Simulation summary

| compound | symmetry | system | functional | remark | result |
|---|---|---|---|---|---|
| RhSi | Pnma | Ru migration by the vacancy mechanism, on Rh's site, paired with a vacancy of Rh, axes b < a < c | RPBE on r²SCAN geometries | the same calculation in r2SCAN missed its lab check | diffusion activation energy at constant vacancy concentration 2.54 eV |
| a-Ga-Zn-O (cation ratio Ga:Zn = 1:5) | - | Zn atom (bonded to 5 O; 2.86 Å from the defect) at interstitial H (charge +1; as a hydroxyl; nearest metals Ga at 2.5 Å, Zn at 2.6 Å, Zn at 2.9 Å, Zn at 2.9 Å and Zn at 3.0 Å) | LAK on r²SCAN geometries | such values missed their lab check; a learned potential made the glass; the sign means little, as η is near 1 | QCC C_Q for Zn-67 -16.4 MHz |
| α-Al2O3 | - | Cd substitutional on Al (Cd_Al), charge +1, spin 1, about C3 symmetry, nucleus: Al with 6 O at 1.85 to 1.98 Å, 1.88 Å from the atom with the most spin, mean of 3 alike | DFT-HSE06 | the isotropic part lacks core polarization | isotropic hyperfine parameter a for ²⁷Al -4.55 MHz; ²⁷Al anisotropic hyperfine constant b (A∥ = a + 2b) 0.54 MHz |
| hydroxylated m-HfO2(-111) with terminal and bridging OH coverages of 2.3 and 2.3 nm⁻² | - | N atom (bonded to 2 C and Hf, and to Hf of the surface) of intact adsorbed HfCp(NMe2)3, coverage 0.76 per nm² | PBEsol ΔSCF on r²SCAN+rVV10 geometries | not checked against measurements | core-level shift of N 1s, referenced to N bonded to 2 C and Hf in isolated HfCp(NMe2)3, mean of 3 such atoms 0.59 eV |
| W | Im-3m, #229 | vacancy-mediated migration of Y, on W's site, paired with a vacancy of W | PBEsol on r²SCAN geometries | the same calculation in r2SCAN missed its lab check on differences between solutes | Q with thermal equilibrium vacancies 4.86 eV; diffusion activation energy at constant vacancy concentration 1.44 eV |
| As on Si's site near the interface of SiO2 on Si0.75Ge0.25(001) strained to Si | - | 1.2 Å into the amorphous SiO2 from interface 1, at a site bonded to 4 O | TASK | one site in one model; shallow levels aren't counted; includes a wider rearrangement of the stack; the defect moves or rebonds away from this site | thermodynamically stable charge state for EF at the Si0.75Ge0.25 valence band maximum 1 e; lowest-energy charge state with the Fermi level at the Si0.75Ge0.25 CBM -1 e |
| a-Ga-Zn-O (cation ratio Ga:Zn = 5:1) | - | O atom (bonded to 3 Ga at 1.81 to 1.94 Å), defect-free, quenched sample 5 | LAK on r²SCAN geometries | such values missed their lab check; a learned potential made the glass | ¹⁷O quadrupole coupling constant (C_Q) 4.72 MHz |
| wurtzite GaN | - | O substitutional on N complexed with a Be substitutional on Ga (O_N–Be_Ga), charge 0 | DFT-r2SCAN | such values missed their lab check, which had only other elements | initial-state Ga 2p core-level shift (CLS) in binding energy vs. pristine bulk, mean over 2 atoms 2.5 Å from the defect centre 0.28 eV; initial-state shift in Ga 2p core-electron binding energy (ΔCEBE) from its perfect-crystal value, for a single atom 2.6 Å from the defect center 0.27 eV; initial-state shift in Ga 2p core-electron binding energy (ΔCEBE) from its perfect-crystal value, for a single atom 3.2 Å from the defect center -0.06 eV; initial-state Ga 2p core-level shift (CLS) in binding energy vs. pristine bulk, mean over 3 atoms 3.9 Å from the defect centre -0.07 eV |
| reaction Co(tmeda)Cl2* → Co(tmeda)Cl* + Cl* on Co/Si-terminated CoSi(100) precovered with 2.6 N(CH3)2 per nm² | - | 1.56 nm² cell, tmeda: tetramethylethylenediamine | harmonic transition-state theory on optB88-vdW//rev-vdW-DF2 | the same calculation in rev-vdW-DF2 missed its lab check on clean surfaces' barriers; any barrier to entering the layer is left out; no saddle was found on the path; may be too fast, as any rise to the separated fragments isn't counted | decadic logarithm of the reactive sticking coefficient at 300 °C in the absence of blocking by the layer 0.0 |
| Ta | Im-3m, #229 | random distribution of Zr on the Ta sublattice, 12.0 per 100 lattice sites | DFT-PBEsol | - | DOS at EF 1.4 states/(eV atom) |
| 4H-SiC | - | Ti substitutional on Si complexed with a F substitutional on C (Ti_Si–F_C), 4H polytype, charge 0, spin 1/2, on the hexagonal site of Si and the quasi-cubic site of C, about Cs symmetry, nucleus: Si with 4 C at 1.87 to 1.90 Å, 3.25 Å from the atom with the most spin, mean of 2 alike | PBEsol on HSE06 geometries | - | N↑ − N↓ in the atom's Voronoi cell 0.001 electrons |
| wurtzite ZnO with Cd on 25% of the cation sites | - | (0001) film at +1% biaxial strain, one quasi-random Zn36Cd12O48 cell, uniform polarization reversal through the layered hexagonal structure | r²SCAN+rVV10 | - | volume per cation at the transition state 23.66 Å3; axial ratio c/a at the transition state 1.450; calculated VBM–CBM gap (at the transition state) 0.95 eV |
| 2-atom zinc cluster on the (110) surface of molybdenum | - | unreacted with the surface | DFT-PBEsol | the same calculation in r2SCAN+rVV10 missed its lab check | energy of the heaped or upright form relative to the flat-lying form 1.44 eV |
| BHOC(CF3)(CHC(CF3)(O)) on Rh(100) | - | - | rev-vdW-DF2 | some starts fell apart, so it may be short-lived | total net Bader charge summed over the adsorbate atoms -0.76 e; adsorption-induced work function shift Δφ for a surface area of 1.82 nm² per adsorbate 0.27 eV; wavenumber of the stiffest harmonic adsorbate mode 3033 1/cm |
| a-In-Ga-O (cation ratio In:Ga = 1:2) | - | In atom (neighbours O at 2.05, 2.10, 2.12, 2.19 and 2.28 Å; nearest metal Ga at 3.05 Å; 2.29 Å from the defect) at an O vacancy with one H 3.7 Å away (charge 0; as H on metal; the missing O was bonded to 3 Ga; the metals nearest to the vacant site are Ga at 1.7 Å, In at 2.2 Å, In at 2.3 Å, In at 3.0 Å and Ga at 3.4 Å) | LAK on r²SCAN geometries | a learned potential made the glass; this form is never the stable one in HSE06 | s-orbital spin population in the atom's PAW sphere 0.005 electrons; p-orbital spin population in the atom's PAW sphere 0.004 electrons; d-orbital spin population in the atom's PAW sphere 0.005 electrons |
| cassiterite (SnO2) | - | Mn substitutional on Sn (Mn_Sn), charge -1, spin 2, about C2h symmetry, nucleus: O with 1 Mn at 1.95 Å and 2 Sn at 2.07 to 2.08 Å, 1.95 Å from the atom with the most spin, mean of 2 alike | DFT-HSE06 | - | p-orbital spin population in the atom's PAW sphere -0.024 electrons |